transition-state theory on RPBE//r²SCAN+rVV10 gives the etch step (*O)3SiF + H(g) → (*O)2SiHF + *O• (H• breaking the Si-O back bond, from the Si side) on F-terminated α-cristobalite SiO2(101) (4.9 F nm⁻²) (1.63 nm² cell) (remark: r2SCAN+rVV10 missed its lab check on barriers; a lower path may exist; semilocal DFT tends to lower or remove radicals' barriers; the saddle may be that of another motion) a log10 of the forward rate per vacant site (s⁻¹) from the gas at a reactant partial pressure of 1 Torr and 25 °C of -24.9, a log10 of the forward rate per vacant site (s⁻¹) from the gas at a reactant partial pressure of 1 Torr and 250 °C of -12.1 and a log10 of the forward rate per vacant site (s⁻¹) from the gas at a reactant partial pressure of 1 Torr and 600 °C of -5.3. transition-state theory on rev-vdW-DF2//r²SCAN+rVV10 gives the etch step F2(g) → F (on a further Si and a further Si) + F (on the site's neighbour Si), with the surface's Si-Si parted (the first reaction of F2 near the Si-Si dimer bond of (*O)2(*SiF)SiF; O inserted in two of its back bonds) on F-terminated Si(100)-(2×1) (one F per dimer atom) (1.18 nm² cell) (remark: r2SCAN+rVV10 missed its lab check on barriers; another bond may react more easily) a log10 of the forward rate per vacant site (s⁻¹) from the gas at a reactant partial pressure of 1 Torr and 25 °C of 4.3, a log10 of the forward rate per vacant site (s⁻¹) from the gas at a reactant partial pressure of 1 Torr and 250 °C of 3.9 and a log10 of the forward rate per vacant site (s⁻¹) from the gas at a reactant partial pressure of 1 Torr and 600 °C of 3.9.